PdCu3N [Pm-3m, cubic] | PBEsol, Reuss's bound at 300 K | BR (300 K, PBEsol): 181 GPa
zircon-type TbPO4 | PBEsol, Reuss's bound at 300 K | BR (300 K, PBEsol): 140 GPa
PrRuC2 [Amm2, orthorhombic] | PBEsol, Reuss's bound at 300 K | BR (300 K, PBEsol): 145 GPa
TbRu2P2 [I4/mmm] | PBEsol, Reuss's bound at 300 K | BR (300 K, PBEsol): 171.8 GPa